Computed values

thermal IrSi ALD on IrSi(011) (Si termination, b < a < c) with Ir(acac)3 precursor followed by Si3H8 co-reactant, doses: 10 Pa for 2 s then 100 Pa for 10 s, with 5 s purges, acac: acetylacetonate / a mean-field microkinetic model on r2SCAN+rVV10//rev-vdW-DF2 (worse than guessing on published processes) (remark: this model missed its lab check; growth from the precursor alone may be false; the model has no sink for the precursor's carbon, so any that stays limits growth; no growth of IrSi, with solid SiO2 favoured; that may be false, as this functional puts deposition too far uphill; not yet steady) / net Ir growth per cycle (100 °C) 0.00 atoms/nm² / net Si growth per cycle (100 °C) 0.00 atoms/nm²
thermal ALD of iridium on Ir(111) from (ethylcyclopentadienyl)(1,3-cyclohexadiene)iridium(I) with consecutive O2 and CH3OH pulses, doses: 10 Pa for 2 s then 100 Pa for 10 s then 100 Pa for 10 s, with 5 s purges, chd: 1,3-cyclohexadiene / a mean-field microkinetic model on rev-vdW-DF2 (worse than guessing on published processes) (remark: this model missed its lab check; the model has no sink for the precursor's carbon, so any that stays limits growth; etching; that may be false, as this functional puts deposition too far uphill; the outcome rests on a by-product's vapour pressure, which is very unsure; etching may be this functional's error) / net Ir growth per cycle (400 °C) -6.9 atoms/nm²